Calculated properties

NiAs-type IrSn, biaxial ε$_∥$ = +1.6%, (0001) plane; DFT-r2SCAN; resistivity–mean free path product in the basal plane: 10.03 10⁻¹⁶ Ω m²; ρλ product along [001]: 14.29 10⁻¹⁶ Ω m²; strain energy: 7.470 meV atom⁻¹; average in-plane stress (σ$_{xx}$ + σ$_{yy}$)/2 (tensile > 0): 3.838 GPa
NbMo2CN2 (P-6m2); DFT-PBEsol; B$_0$: 366 GPa
hcp cadmium (P6$_3$/mmc); DFT (LDA); resistivity–mean free path product in the basal plane: 12.38 10⁻¹⁶ Ω m²; ρλ product along [001]: 11.61 10⁻¹⁶ Ω m²
cubic Y$_4$PS$_3$ (Pm$\bar{3}$m); DFT-PBEsol; V/N: 21 Å³ per atom
cubic magnesium silver antimonide (F$\bar{4}$3m), external pressure of 6 GPa; PET-OMAD-S (machine-learned potential) (remark: without LO-TO splitting); top zone-centre optical mode: 213 cm-1
white tin (tin), biaxial ε$_∥$ = -0.8%, (001) plane; DFT-PBEsol; lowest optical phonon frequency at Γ (imaginary shown as negative): 46.02 cm-1
hexagonal KAs$_4$O$_6$Cl (P6/mmm); DFT-PBEsol (remark: without LO-TO splitting); top zone-centre optical mode: 795 cm-1
hexagonal AlP$_2$ (P6/mmm); PW91; theoretical E$_g$: 0.0 eV